Compound, Symmetry, System, Theory, Remark, Result
monoclinic C8H18As2O4, C2/m, under 2 GPa pressure, r²SCAN+D3(BJ), -, hole effective mass (harmonic mean over directions) 3.347 m₀
tetragonal SrLa2Se2F4, I4/mmm, -, PBEsol+D3, -, hole effective mass (harmonic mean over directions) 0.519 m₀
tetragonal LiBSe2, I-42d, -1.5% [001] uniaxial strain, MS0, -, "hole effective mass (harmonic mean over directions) 0.413 m₀; 50th-percentile optical transition energy 6.759 eV; strain energy 0.510 meV/atom; uniaxial stress (+ tensile, − compressive) -0.593 GPa"
trigonal Mg2CdZnO4, P3m1, "under biaxial strain of +2.4% in the (0001) plane, other dimensions fixed", PBEsol, -, hole effective mass (harmonic mean over directions) 0.883 m₀; strain energy 10.86 meV/atom; average in-plane stress (tensile positive) 5.626 GPa
AgHgInTe3, Cm, -, mBJ, doubtful, hole effective mass (harmonic mean over directions) 0.164 m₀
rhombohedral LiCa2AgCl6, R3, (0001)-plane biaxial strain: -1%, r2SCAN, doubtful, hole effective mass (harmonic mean over directions) 4.218 m₀
cubic LiTaO3, Fd-3m, -, PBEsol, -, hole effective mass (harmonic mean over directions) 1.250 m₀
trigonal Zn8SSe7, P3m1, -, r2SCAN, -, hole effective mass (harmonic mean over directions) 0.367 m₀